{"compound": "monoclinic Sr2SnO(PO4)2", "space_group": "C2/c, No. 15", "method": "r2SCAN", "√⟨u²⟩ per Cartesian component for Sr at 298 K [Å]": 0.097, "√⟨u²⟩ per Cartesian component for Sn at 298 K [Å]": 0.065, "√⟨u²⟩ per Cartesian component for P at 298 K [Å]": 0.069, "√⟨u²⟩ per Cartesian component for O at 298 K [Å]": 0.096}
{"compound": "triclinic zinc monoarsenide", "space_group": "P-1, No. 2", "method": "r2SCAN", "√⟨u²⟩ per Cartesian component for Zn at 298 K [Å]": 0.136, "√⟨u²⟩ per Cartesian component for As at 298 K [Å]": 0.111}
{"compound": "tetragonal ordered Mg0.5Zn0.5Te", "space_group": "P-4m2, No. 115", "method": "r2SCAN+rVV10", "√⟨u²⟩ per Cartesian component for Mg at 298 K [Å]": 0.134, "√⟨u²⟩ per Cartesian component for Zn at 298 K [Å]": 0.135, "√⟨u²⟩ per Cartesian component for Te at 298 K [Å]": 0.119}
{"compound": "tetragonal HfCuGe2", "space_group": "P4/nmm, No. 129", "method": "r2SCAN", "√⟨u²⟩ per Cartesian component for Hf at 298 K [Å]": 0.064, "√⟨u²⟩ per Cartesian component for Cu at 298 K [Å]": 0.083, "√⟨u²⟩ per Cartesian component for Ge at 298 K [Å]": 0.074}
{"compound": "cubic PaPt5", "space_group": "F-43m, No. 216", "method": "r2SCAN", "√⟨u²⟩ per Cartesian component for Pa at 298 K [Å]": 0.072, "√⟨u²⟩ per Cartesian component for Pt at 298 K [Å]": 0.095}
{"compound": "Li2PdP2O7", "space_group": "Imma", "method": "r2SCAN", "√⟨u²⟩ per Cartesian component for Li at 298 K [Å]": 0.138, "√⟨u²⟩ per Cartesian component for Pd at 298 K [Å]": 0.101, "√⟨u²⟩ per Cartesian component for P at 298 K [Å]": 0.097, "√⟨u²⟩ per Cartesian component for O at 298 K [Å]": 0.113}
{"compound": "hexagonal Ba3Sb2P", "space_group": "P-62m, No. 189", "method": "r2SCAN+rVV10", "√⟨u²⟩ per Cartesian component for Ba at 298 K [Å]": 0.113, "√⟨u²⟩ per Cartesian component for Sb at 298 K [Å]": 0.117, "√⟨u²⟩ per Cartesian component for P at 298 K [Å]": 0.117}
{"compound": "orthorhombic Tl2MnF5·H2O", "space_group": "Cmcm, No. 63", "method": "r2SCAN+U+rVV10", "√⟨u²⟩ per Cartesian component for Tl at 298 K [Å]": 0.151, "√⟨u²⟩ per Cartesian component for Mn at 298 K [Å]": 0.111, "√⟨u²⟩ per Cartesian component for O at 298 K [Å]": 0.164, "√⟨u²⟩ per Cartesian component for H at 298 K [Å]": 0.193, "√⟨u²⟩ per Cartesian component for F at 298 K [Å]": 0.157}